DFT results

clean m-HfO2(-111), F atom (bonded to Si; F-Si 1.63 Å) of intact adsorbed SiF4, areal coverage of 0.76 per square nanometer / r²SCAN ΔSCF on r²SCAN+rVV10 geometries (remark: its lab check passed, but had no case like this; at best metastable, as a reacted form is lower) / core-level F 1s binding energy (from the vacuum level of the adsorbate-free surface, calibrated to one measured line): 690.72 eV